Task: estimate the ωB97M-V//r2SCAN+rVV10 result for the reaction O-V(NEtMe)3* → O-V(NEtMe)(NMeCHMe)* + HNEtMe (hydrogen transfer between ligands; following O-H* + V(NEtMe)4 → O-V(NEtMe)3* + HNEtMe; the grafted V is bonded to one O of the surface) on α-cristobalite SiO2(101) surface with a single-silanol density of 4.9 nm⁻² (1.63 nm² surface cell) (remark: not checked against measurements).
Answer: activation barrier 1.80 eV, reverse barrier (from the adsorbed products) 1.18 eV and overall barrier (largest rise from any state to a later one, desorption included) 1.80 eV

Q: What does r2SCAN + T-matrix and Boltzmann transport give for interstitial Si in ZnInGaO4 (R3m) (ordered model, charge +4, no free-carrier scattering, averaged over directions) (remark: this method missed its lab check on dopants that give free carriers; the defect's scattering is probably a little low; the real, disordered material conducts heat much less well; rough, as an atom is too loosely held to be harmonic; its structure depends on the supercell's size)?
A: The lattice thermal conductivity at 300 K (1e17 defects/cm³) is 23.9 W/(m K), the lattice thermal conductivity at 300 K (1e18 defects/cm³) is 23.1 W/(m K), the lattice thermal conductivity at 300 K (1e19 defects/cm³) is 19.1 W/(m K) and the lattice thermal conductivity at 300 K (1e20 defects/cm³) is 9.80 W/(m K).

Q: What does rev-vdW-DF2//r2SCAN+rVV10 give for the removal of one surface atom as AlI(g) on clean Al(100) surface after uptake of 3.1 I atoms/nm² (1.27 nm² surface cell) (remark: not checked against measurements; a rebuilt layer, which a real surface needn't reach; an upper bound)?
A: The removal energy (at the easiest site found, with any ligands taken from the surface) is 1.95 eV.

Task: estimate the DFT (r2SCAN) result for an O atom (bonded to 1 In and 3 Ga; 2.89 Å from the defect) at an O vacancy (charge 0; the missing O was bonded to 3 Ga; nearest metals Ga at 1.5 Å, Ga at 1.5 Å, Ga at 2.4 Å, Ga at 3.0 Å and Ga at 3.0 Å) in amorphous indium gallium oxide with an atomic In:Ga ratio of 1:2 (remark: such values missed their lab check; a learned potential made the glass).
Answer: quadrupole coupling C_Q of ¹⁷O 3.77 MHz and field-gradient asymmetry η 0.74